rev-vdW-DF2 run on reaction SiH3CH3* → CH3* + SiH3* on Ru/Si-terminated CsCl-type RuSi(110) precovered with 7.2 Cl per nm², periodic surface cell of 0.97 square nanometres (remark: the barrier may be too high, as the path starts above the reactants' lowest state; the surface itself rearranges; the layer rearranges into a higher form than its reference, and a lower one may exist) finished: length of the breaking C-Si bond in the transition state = 2.45 Å, transition-state imaginary-mode wavenumber with immobile slab atoms, sign dropped = 50 1/cm, q_Bader(ads) at the TS = 0.05 e, ZPE correction to Ea,fwd = -0.07 eV
rev-vdW-DF2 run on bond scission in SiHCH2CHCH2* to give CH2CHCH2* and SiH* on NiSi(010) with a mixed Ni–Si termination (axis convention b < a < c) finished: length of the breaking C-Si bond in the transition state = 2.27 Å, transition-state imaginary-mode wavenumber with immobile slab atoms, sign dropped = 153 1/cm, q_Bader(ads) at the TS = -1.02 e, ZPE correction to Ea,fwd = -0.05 eV